Simulation summary

SevenNet-0 (machine-learned potential) predicts that RuCoPt2Al6 (P3m1, no. 156) has a cell volume per atom of 15.5 Å³ per atom.

PET-OMAD-S (machine-learned potential) gives Ti2CoPd2Si4 (P-3m1, no. 164) (+0.8% [11-20] uniaxial strain) a cell volume per atom of 15.3 Å³ per atom.